Calculated properties

Task: estimate the HSE result for a 2D sheet of Pt4Te3SSe4 (remark: doubtful: it includes the strain energy of another functional's geometry).
Answer: mixing energy relative to isostructural PtSSe and PtTeSe sheets -1.240 meV/atom